Formula & Space group & System & Functional & Remark & Result \\
\hline
low-density amorphous structure of InGaZnO$_{4}$ at 4.75 grams per cubic centimetre & - & O atom (bonded to 1 In and 2 Zn at 1.89 to 2.03 Å), defect-free, quenched sample 8 & LAK on r²SCAN geometries & such values missed their lab check; a learned potential made the glass & nuclear quadrupole coupling constant C_Q of ¹⁷O 4.52 MHz \\
SiO$_{2}$(101) (α-cristobalite, single SiOH: 4.9 nm⁻²) & - & Al atom (bonded to 3 Br, and to O of the surface) of intact adsorbed AlBr3, coverage 0.61 per nm² & r²SCAN+rVV10 & - & shortest Al-Br bond distance 2.25 Å; d$_{max}$(Al–Br) 2.31 Å; Al(adsorbate)-O(surface) bond distance 1.87 Å; z − z(top heavy atom of the adsorbate-free surface) 1.7 Å \\
monoclinic HfO2 & P21/c & interstitial Au, net spin 1 μB at charge +2 and 0 μB at charge +1 & DD-r²SCAN & one charge is never the lowest (negative U); such values missed their lab check & energy released on relaxing charge state +2 from the equilibrium geometry of charge state +1 to its own 1.85 eV; energy released on relaxing charge state +1 from the equilibrium geometry of charge state +2 to its own 1.78 eV \\
reaction Si(CH3)(N(C(CH3)(NCH3))(CH3))* → Me-amd* + SiCH3* on Ru(0001) & - & Me-amd: N,N'-dimethylacetamidinate & optB88-vdW//rev-vdW-DF2 & the same calculation in rev-vdW-DF2 missed its lab check & activation barrier relative to the adsorbed reactant 0.24 eV \\
HCl on the bare iridium (111) surface & - & coverage 0.98 per nm², intact & RPBE & the same calculation in r2SCAN+rVV10 missed its lab check; at best metastable, as a reacted form is lower in r2SCAN+rVV10 & adsorbate binding energy E$_{b}$ (more negative = stronger binding) -0.02 eV \\